Simulation summary

compound, space group, case, theory, remark, result
hexagonal Be, "P6₃/mmc, no. 194", "in shear on (0001) along [2-1-10], other stresses relaxed", RPBE, the same calculation in r2SCAN missed its lab check, ideal shear strength τ_max (first peak of true stress vs. strain) 18.7 GPa
Co, P63/mmc, "in shear on (10-10) along [0001], other stresses relaxed", DFT (PBEsol), this method missed its lab check, ideal shear strength τ_max (first peak of true stress vs. strain) 8.46 GPa; ratio of ideal shear strength to shear modulus 0.075
orthorhombic ZrO₂, "Pca2₁, no. 29", "polar orthorhombic structure, axes b < c < a, in shear on (110) along [001], other stresses relaxed", DFT (PBEsol), the same calculation in r2SCAN missed its lab check; the functionals may not fail in the same way; the crystal gives way abruptly, ideal shear strength τ_max (first peak of true stress vs. strain) 6.07 GPa
WS2, P63/mmc, "2H polytype, in shear on (10-10) along [-12-10], other stresses relaxed", r²SCAN+rVV10, this method missed its lab check; in r2SCAN+rVV10 an instability sets in before the peak, ideal shear strength τ_max (first peak of true stress vs. strain) 13.4 GPa; ratio of ideal shear strength to shear modulus 0.136